Calculated properties

* Y2N (R-3m): r2SCAN+SOC volume 21.0 Å³ per atom